First-principles data

Within optB88-vdW//rev-vdW-DF2, the reaction CHCHCHC* → C₂H₂* + CHC* on Si/Ti-terminated C54-TiSi₂(131) (axes a < b < c) (remark: not checked against measurements) is found to have a ΔE_rxn (species adsorbed separately) of 0.53 eV. Within rev-vdW-DF2, the reaction Hf(N(CH3)2)(NH2)(Cp)* → Hf(NH2)(Cp)* + N(CH3)2* on Hf/N-terminated HfN(100) (remark: this method puts whole depositions too far uphill) is found to have a ΔE_rxn (species adsorbed separately) of 0.46 eV.